DFT results

[DFT (r2SCAN)] cubic Dy4NiHg (F-43m), (110) slab, spin polarization neglected: E_surf = 1.2 J/m2
[DFT (r2SCAN)] ReNi (P4/mmm), (001) surface: E_surf = 3.2 J/m2
[DFT (r2SCAN)] hexagonal Ca3Si4 (P63/m), (12-31) slab (remark: may be polar): E_surf = 1.0 J/m2
[DFT (r2SCAN)] BaAu3Sb (Cmcm), (001) surface: E_surf = 0.6 J/m2
[DFT (r2SCAN)] Ti6IrGa (Pm-3), (211) surface: E_surf = 2.0 J/m2
[DFT (r2SCAN)] rhombohedral BaSr7MnTi7O24 (R3m), (10-11) slab (remark: may be polar): E_surf = 1.2 J/m2
[DFT (r2SCAN)] AgGaTe2 (I-42d), (211) surface: E_surf = 0.4 J/m2
[DFT (r2SCAN)] trigonal Zr3TaGa2N2 (P3m1), (01-11) slab: E_surf = 1.7 J/m2
[DFT (r2SCAN)] itsiite (Ba2CaSi4B2O14), (103) slab: E_surf = 1.2 J/m2
[DFT (r2SCAN)] cubic Mo6ZnSi (Pm-3), (201) slab: E_surf = 2.9 J/m2
[DFT (r2SCAN)] rhombohedral FeCo3Ni3 (R3m), (10-17) slab: E_surf = 2.2 J/m2
[r2SCAN+rVV10] orthorhombic RbPb2F5 (Immm), (013) slab: E_surf = 0.2 J/m2
[r2SCAN+rVV10] monoclinic Ba2SiSe4 (P21/m), (010) slab: E_surf = 0.5 J/m2
[r2SCAN+rVV10] Janus SnSeS (P3m1), (0001) surface: E_surf = 0.1 J/m2
[DFT (r2SCAN)] rhombohedral ZrNb7 (R-3m), (10-14) slab: E_surf = 2.4 J/m2
[DFT (r2SCAN)] Na3AlAs2 (Ibam), (110) surface: E_surf = 0.5 J/m2